1. unsupported monolayer graphene, recoil ejection of C from the surface, single trajectory, 21.82 eV recoil of the topmost C atom along the outward surface normal, 3 C–C bonds to the substrate, cell area 3.91 nm², T = 0 K: r2SCAN molecular dynamics backward pull on the C atom 36.93 fs into the trajectory 0.57 eV/Å, backward pull on the C atom 47.67 fs into the trajectory 0.22 eV/Å